Computed values

Within PBE0-D3(BJ)//ωB97X-D3(BJ), the gas-phase dissociation AlCpH → AlCp + H (remark: not checked against measurements) is found to have a bond dissociation energy at 0 K of 1.20 eV.